Compound & Case & Method & Shortest bond from adsorbate Te to surface Cu [Å] \\
\hline
TeEt2 adsorbed on bare Cu(111) & adsorbed without dissociation, 1.14/nm² & rev-vdW-DF2 & 2.59 \\